Calculated properties

crystal  case  method  remark  s-electron gain inside the atomic sphere vs. the same atom with no defect
non-crystalline In-Ga oxide of metal composition In:Ga = 2:1  Ga atom (with a share of the trapped electrons; neighbours O at 1.87, 1.92 and 1.92 Å; nearest metal In at 2.72 Å; 1.68 Å from the defect) at an O vacancy (charge 0; the missing O was bonded to 2 In and 1 Ga; nearest metals Ga at 1.7 Å, In at 1.9 Å, In at 2.4 Å, In at 3.0 Å and Ga at 3.1 Å)  DFT (r2SCAN)  a learned potential made the glass  0.10
amorphous InGaZnO_x (In/Ga/Zn molar ratio 3/2/1)  Zn atom (with a share of the trapped electrons; neighbours O at 1.91, 1.97 and 2.06 Å; nearest metal Ga at 2.52 Å; 2.91 Å from the defect) at interstitial H (charge -1; as a hydroxyl; nearest metals Ga at 2.4 Å, In at 2.8 Å, Zn at 2.9 Å, Zn at 3.0 Å and Ga at 3.6 Å)  DFT (r2SCAN)  a learned potential made the glass; it may ionize in a larger cell; metals trap two of the electrons, and in HSE06 such forms are almost never as stable as charge +1; includes a lasting rearrangement of the glass  0.07
amorphous In-Zn oxide (In:Zn = 1:2)  In atom (with a share of the trapped electrons; neighbours O at 2.08, 2.14 and 2.24 Å; nearest metal Zn at 2.46 Å; 3.08 Å from the defect) at an O vacancy holding one H (charge -1; as H on metal; the missing O was bonded to 3 Zn; nearest metals Zn at 1.7 Å, Zn at 1.7 Å, Zn at 2.8 Å, Zn at 3.1 Å and In at 3.1 Å)  DFT (r2SCAN)  a learned potential made the glass; it may ionize in a larger cell; metals trap two of the electrons, and in HSE06 such forms are almost never as stable as charge +1; includes a lasting rearrangement of the glass  0.19
amorphous InGaZnO_x (In/Ga/Zn molar ratio 2/3/1)  Ga atom (with a share of the trapped electrons; neighbours O at 1.81, 1.91 and 1.95 Å; nearest metal In at 2.57 Å; 3.46 Å from the defect) at interstitial H (charge -1; as a hydroxyl; nearest metals Ga at 2.3 Å, Zn at 2.5 Å, Zn at 2.8 Å, Ga at 2.9 Å and In at 2.9 Å)  DFT (r2SCAN)  a learned potential made the glass; it may ionize in a larger cell; metals trap two of the electrons, and in HSE06 such forms are almost never as stable as charge +1  0.09
non-crystalline Ga-Zn oxide of metal composition Ga:Zn = 1:1  Zn atom (with a share of the trapped electrons; neighbours O at 1.90, 2.03 and 2.11 Å; nearest metal Ga at 2.43 Å; 2.58 Å from the defect) at an O vacancy holding one H (charge -1; as H on metal; the missing O was bonded to 1 Ga and 3 Zn; nearest metals Zn at 1.7 Å, Zn at 1.9 Å, Ga at 2.2 Å, Zn at 2.6 Å and Ga at 3.2 Å)  DFT (r2SCAN)  a learned potential made the glass; metals trap two of the electrons  0.08
amorphous InGaZnO_x (In/Ga/Zn molar ratio 1/4/1)  Ga atom (with a share of the trapped electrons; neighbours O at 1.92, 1.93, 2.11 and 2.11 Å; nearest metal Ga at 2.48 Å; 2.54 Å from the defect) at an O vacancy holding one H (charge -1; as H on metal; the missing O was bonded to 1 In and 3 Ga; nearest metals Ga at 1.8 Å, Ga at 2.0 Å, In at 2.5 Å, Ga at 2.5 Å and Ga at 3.1 Å)  DFT (r2SCAN)  a learned potential made the glass; metals trap two of the electrons, and in HSE06 such forms are almost never as stable as charge +1  0.07
non-crystalline Ga-Zn oxide of metal composition Ga:Zn = 2:1  Zn atom (with a share of the trapped electrons; neighbours O at 1.98, 2.08 and 2.16 Å; H at 2.02 Å; nearest metal Ga at 2.60 Å; 1.64 Å from the defect) at an O vacancy with one H 2.0 Å away (charge -1; as H on metal; the missing O was bonded to 2 Ga and 2 Zn; the metals nearest to the vacant site are Ga at 1.5 Å, Zn at 1.6 Å, Ga at 2.0 Å, Zn at 2.7 Å and Zn at 2.8 Å)  DFT (r2SCAN)  a learned potential made the glass; metals trap two of the electrons  0.06
amorphous InGaZnO_x (In/Ga/Zn molar ratio 2/1/3)  Zn atom (with a share of the trapped electrons; neighbours O at 1.94, 1.97 and 2.35 Å; nearest metal Ga at 2.39 Å; 3.24 Å from the defect) at an O vacancy holding one H (charge -1; as H on metal; the missing O was bonded to 1 In and 3 Zn; nearest metals Zn at 2.0 Å, Zn at 2.2 Å, In at 2.2 Å, Zn at 2.4 Å and Zn at 3.2 Å)  DFT (r2SCAN)  a learned potential made the glass; it may ionize in a larger cell; metals trap two of the electrons, and in HSE06 such forms are almost never as stable as charge +1  0.12